| Compound | Case | Functional | Remark | Change in formation energy at a hydrostatic volume change of -1.5% (charge 0) [meV] | Change in formation energy at a hydrostatic volume change of +1.5% (charge 0) [meV] | Change in formation energy at -2% biaxial strain in the (001) plane (charge 0) [meV] | Change in formation energy at +2% biaxial strain in the (001) plane (charge 0) [meV] | Change in formation energy at -1% strain under uniaxial stress along [100] (charge 0) [meV] | Change in formation energy at +1% strain under uniaxial stress along [100] (charge 0) [meV] |
|---|---|---|---|---|---|---|---|---|---|
| monoclinic HfO₂ | Nb_Hf–Fᵢ center, energetically preferred configuration in each charge state | HSE06 | not checked against measurements | -10 | 16 | -180 | 96 | -47 | 33 |